DFT results

Within r²SCAN, Dy7As3Se6 [P-31m, No. 162] is found to have a density ρ of 7.02 g cm⁻³ and an energy relative to the most stable decomposition products of 8 meV/atom. Within r2SCAN+rVV10, the (10-1) surface of CdMgSr3Sb2Te2 [P2/m, No. 10] is found to have an E_surf of 0.6 J/m^2. Within HSE06, MgK2GeTe4 [I-42m, No. 121] is found to have a calculated direct band gap of 1.43 eV and a calculated E_gap with SO coupling of 1.19 eV. FeB3 [P-6m2, No. 187] was studied in r²SCAN, where its shear modulus G equals 192 GPa and its Young's modulus (Y) equals 452 GPa. ZrNiSn [Pnma] was studied in r²SCAN, where its shear modulus G equals 56 GPa and its Young's modulus (Y) equals 148 GPa. As measured, ZrNiSn (half-Heusler, F-43m) has a shear modulus of 75.1 GPa (isotropic polycrystal, printed as c44, RUS) and a Young's modulus of 241.1 GPa (polycrystal, nanoindentation). Cu9O4 [R-3m] was studied in r²SCAN, where its density ρ equals 6.50 g cm⁻³, its energy relative to the most stable decomposition products equals 155 meV/atom, its cohesive energy equals 3.89 eV per atom and its Fermi-level density of states equals 0.34 per eV per atom. Within HSE06 (on a learned potential's structures, which DFT didn't relax again where its forces were small, with any size correction from that potential's own relaxations, and in HSE06's lattice), HfBaNaSbO6 [P4_2/nnm, No. 134] is found to have an E_m (Cu_i, lowest-barrier path, HSE06) of 1.83 eV. The (130) surface of CuLuSrS3 [Cmcm, No. 63] was studied in r²SCAN, where its ionization potential (IP) equals 4.2 eV. Within r²SCAN, InZn2AgS4 [I-42m, No. 121] is found to have a magnetization M of 0.0 μB/atom. In3AgPdRh4Mn3 [P2_1, No. 4] was studied in r²SCAN, where its volume equals 16 A^3/atom. Within r2SCAN+rVV10, Pb4TeBr6 [Imm2, No. 44] is found to have a formation enthalpy of -0.9 eV per atom. Within r²SCAN, the (113) surface of SnFe4Ti2Si [P4/mmm, No. 123] (remark: may be polar) is found to have an E_surf of 2.2 J/m^2. Within r²SCAN, the (11-20) surface of calcium arsenate [R-3c, No. 167] (remark: perhaps lowered by a distortion) is found to have an E_surf of 0.9 J/m^2. Within r²SCAN, the (110) surface of PdIr3Si2 [P-4m2, No. 115] is found to have an electron work function of 5.1 eV. In6Hg3AuAg18 [P6_3/m, No. 176] was studied in r²SCAN, where its bulk modulus K equals 87 GPa. Within r²SCAN, Ti2Nb3O19P3 [P2/c, No. 13] is found to have a formation enthalpy of -2.8 eV per atom. Within r2SCAN+U, W7TiY7SiO32 [P1, No. 1] is found to have a calculated energy band gap of 1.8 eV. MoGa7ZnAg7Te4S12 [P1, No. 1] was studied in r²SCAN, where its shear modulus G equals 19 GPa and its Young's modulus (Y) equals 52 GPa. Within r²SCAN, the (0001) surface of HgAl2S3 [P-3m1] is found to have an electron work function of 7.6 eV. Within r²SCAN, Ti6PdGe [Pm-3] is found to have a volume of 16 A^3/atom. The (0001) surface of MoNbInO7 [P-3, No. 147] was studied in r2SCAN+rVV10, where its semilocal ionization energy equals 9.49 eV and its χ (semilocal DFT) equals 7.13 eV. Within r²SCAN, Mg14PbCaTe16 [P-4m2, No. 115] is found to have a shear modulus G of 10 GPa and a Young's modulus (Y) of 27 GPa. Within r2SCAN+rVV10, Ca3Mg2As3 [P63/mcm] is found to have a volume of 23 A^3/atom. Within r2SCAN+rVV10, SbTeSe [C2/m, No. 12] is found to have a magnetization M of 0.0 μB/atom. Within r²SCAN, Hg8VMo7O32 [P2] is found to have a calculated energy band gap of 0.4 eV. Within r²SCAN, the neutral point defect Va_C in V2TaC2 [R-3m, No. 166] (C-rich conditions) is found to have an E_f of 1.5 eV. Within r²SCAN, the (100) surface of NiCaO3 [Pnma, No. 62] (non-spin-polarized) is found to have an electron work function of 6.4 eV. chalcopyrite lithium aluminum telluride was studied in HSE06+D3, where its formation enthalpy equals -0.8 eV per atom. Within PBEsol, NbHf2LaN4 [R-3m, No. 166] is found to have a shear modulus G of 152 GPa and a Young's modulus (Y) of 376 GPa. GeAs2O7 [P2_1/c, No. 14] was studied in r²SCAN, where its formation enthalpy equals -1.3 eV per atom. The (0001) surface of Ge3Te5 [P-3m1, No. 164] was studied in r²SCAN, where its E_surf equals 0.0 J/m^2. Within HSE06, beryllium silicon nitride [Pca2_1, No. 29] is found to have a calculated energy band gap of 6.8 eV.